Simulation summary

## VRh<sub>2</sub>Ni [P4/mmm], on the lattice of TiRh2Ni
AM05 results
density of states N(E) averaged over approximately E<sub>F</sub> ± 0.2 eV: 1.020 states/eV per atom
Fermi velocity averaged over the Fermi surface: 2.548 10⁵ m/s
largest local magnetic moment (spin contribution): 0.000 μB

## ZrRhCo<sub>4</sub> [F-43m]
HSE06 results
density of states N(E) averaged over approximately E<sub>F</sub> ± 0.2 eV: 0.549 states/eV per atom
DOS spin polarization near E<sub>F</sub>: -35.95 %
largest local magnetic moment (spin contribution): 2.009 μB

## SrMg<sub>2</sub>InSn [I4mm], +1.8% shear strain between [110] and [001]
r2SCAN results
density of states N(E) averaged over approximately E<sub>F</sub> ± 0.2 eV: 0.234 states/eV per atom
elastic strain energy: 0.972 meV/atom
shear stress τ: 0.617 GPa

## rock salt cadmium selenide, +2.4% biaxial strain in the (110) plane
AM05 results
density of states N(E) averaged over approximately E<sub>F</sub> ± 0.2 eV: 0.260 states/eV per atom
Fermi velocity averaged over the Fermi surface: 4.157 10⁵ m/s
elastic strain energy: 7.402 meV/atom
half-trace of the in-plane stress tensor (compression negative): 2.365 GPa

## MgZrRuCu [P4mm]
LDA results
remark: doubtful
density of states N(E) averaged over approximately E<sub>F</sub> ± 0.2 eV: 0.709 states/eV per atom
Fermi velocity averaged over the Fermi surface: 3.078 10⁵ m/s

## Hf<sub>3</sub>Fe<sub>2</sub>Ni [P4/mmm], +1% uniaxial strain along [100]
LAK results
density of states N(E) averaged over approximately E<sub>F</sub> ± 0.2 eV: 0.782 states/eV per atom

## LaZn<sub>4</sub>Si<sub>3</sub> [P4/mmm]
r2SCAN results
density of states N(E) averaged over approximately E<sub>F</sub> ± 0.2 eV: 0.201 states/eV per atom

## NiSn [P6<sub>3</sub>/mmc], +1.5% uniaxial strain along [0001]
WC results
density of states N(E) averaged over approximately E<sub>F</sub> ± 0.2 eV: 0.529 states/eV per atom
Fermi velocity averaged over the Fermi surface: 6.840 10⁵ m/s

## CdGaBiSe [R3m]
r2SCAN results
density of states N(E) averaged over approximately E<sub>F</sub> ± 0.2 eV: 0.025 states/eV per atom

## La<sub>3</sub>Tl<sub>2</sub>Ga [P-3m1]
LDA results
density of states N(E) averaged over approximately E<sub>F</sub> ± 0.2 eV: 0.790 states/eV per atom

## AgNiP [P4/nmm]
optB86b-vdW results
density of states N(E) averaged over approximately E<sub>F</sub> ± 0.2 eV: 0.710 states/eV per atom

## PtAu [R-3m]
PBEsol+SOC results
density of states N(E) averaged over approximately E<sub>F</sub> ± 0.2 eV: 0.560 states/eV per atom
Fermi velocity averaged over the Fermi surface: 5.993 10⁵ m/s

## YZn2Ge [P4/mmm], +2.4% biaxial strain in the (001) plane
LDA results
density of states N(E) averaged over approximately E<sub>F</sub> ± 0.2 eV: 0.282 states/eV per atom
Fermi velocity averaged over the Fermi surface: 8.916 10⁵ m/s
elastic strain energy: 13.95 meV/atom
half-trace of the in-plane stress tensor (compression negative): 5.020 GPa

## Au<sub>3</sub>Pd<sub>2</sub> [Immm]
HSE06 results
density of states N(E) averaged over approximately E<sub>F</sub> ± 0.2 eV: 0.226 states/eV per atom

## Hf<sub>4</sub>PtAg [P4/mmm]
rMS-RPBEl results
density of states N(E) averaged over approximately E<sub>F</sub> ± 0.2 eV: 0.517 states/eV per atom

## Rb<sub>2</sub>MoCl<sub>4</sub>Br<sub>2</sub> [I4/mmm]
PBEsol results
density of states N(E) averaged over approximately E<sub>F</sub> ± 0.2 eV: 0.614 states/eV per atom
DOS spin polarization near E<sub>F</sub>: 100 %
arithmetic mean of the Voigt and Reuss shear moduli: 6.43 GPa
Hill-averaged Young's modulus: 16.65 GPa
elastic tensor component C<sub>11</sub>: 24.09 GPa
elastic tensor component C<sub>12</sub>: 6.73 GPa

## Ir<sub>2</sub>Rh<sub>3</sub>Al<sub>5</sub> [P4/mmm]
rSCAN results
density of states N(E) averaged over approximately E<sub>F</sub> ± 0.2 eV: 0.243 states/eV per atom

## Lu<sub>3</sub>TeS<sub>2</sub> [P-3m1], on the lattice of La3TeS2
r2SCAN results
density of states N(E) averaged over approximately E<sub>F</sub> ± 0.2 eV: 0.635 states/eV per atom
direction-averaged Drude plasma frequency: 3.042 eV
basal-plane Drude plasma energy ħω_p: 3.108 eV
unscreened plasma frequency along c: 2.903 eV
direction-averaged ρλ: 23.24 10⁻¹⁶ Ω m²
ρ<sub>0λ</sub> within the basal plane: 24.78 10⁻¹⁶ Ω m²

## CdN<sub>2</sub> [P6/mmm]
r2SCAN results
density of states N(E) averaged over approximately E<sub>F</sub> ± 0.2 eV: 0.259 states/eV per atom
Fermi velocity averaged over the Fermi surface: 3.681 10⁵ m/s

## TiPt4Al [Cmmm], +2% biaxial strain in the (001) plane
WC results
density of states N(E) averaged over approximately E<sub>F</sub> ± 0.2 eV: 0.427 states/eV per atom

## VMoSSe3 [P3m1], on the lattice of NbMoSSe3
r²SCAN+D3(BJ) results
density of states N(E) averaged over approximately E<sub>F</sub> ± 0.2 eV: 0.110 states/eV per atom
DOS spin polarization near E<sub>F</sub>: -10.50 %
largest local magnetic moment (spin contribution): 1.119 μB

## La<sub>5</sub>Te [P4/mmm]
HSE06 results
density of states N(E) averaged over approximately E<sub>F</sub> ± 0.2 eV: 0.886 states/eV per atom

## NiAs-type aluminium phosphide
LDA results
density of states N(E) averaged over approximately E<sub>F</sub> ± 0.2 eV: 0.180 states/eV per atom
Fermi velocity averaged over the Fermi surface: 5.826 10⁵ m/s

## Ca<sub>2</sub>AuMg [P4/mmm], on the lattice of Ca2AuAg
r2SCAN results
density of states N(E) averaged over approximately E<sub>F</sub> ± 0.2 eV: 0.734 states/eV per atom
Fermi velocity averaged over the Fermi surface: 5.168 10⁵ m/s